DFT results

Within r²SCAN, AuVTi2 [P4/mmm] is found to have a nearest neighbours (Ti–V) of 2.70 Å and a nearest neighbours (Ti–Au) of 2.82 Å.